compound, space group, system, theory, remark, E_vac − EF [eV]
monoclinic intermetallic Ni7Cu3(100) slab, "C2/m, no. 12", 12.3 Å thick, HSEsol, doubtful, 4.23